First-principles data

r²SCAN predicts that monoclinic Ge2SeTe (Cm) (under biaxial strain of -2% in the (010) plane) has a mean electron effective mass of 0.24 electron masses.
GFN1-xTB (tight binding) gives Al12As9SbP2 (Pm) (+2.4% biaxial strain in the (010) plane) an energy relative to the unstrained cell of 9.509 meV/atom and a mean in-plane stress, positive in tension of 2.849 GPa.
DFT-LDA gives monoclinic Pb6SSe3Te2 (Pm) a volume of 28.2 Å³ per atom.
rigid-ion Morse (force field) gives monoclinic SnSi3O8 (P2/m) (under biaxial strain of -1.6% in the (001) plane) an energy relative to the unstrained cell of 6.959 meV/atom and a mean in-plane stress, positive in tension of -7.713 GPa.